Computed values

Formula  System  Functional  Remark  Al–C separation for the bond created by the reaction [Å]  Mayer bond index of the Al-C bond that the reaction creates
intermediate of the gas-phase ligand exchange MoCp2Cl2 + AlCl3 → MoCpCl3 + AlCpCl2  singlet, with both the old and the new bonds  ωB97X-D3(BJ)  spin-contaminated  2.07  0.93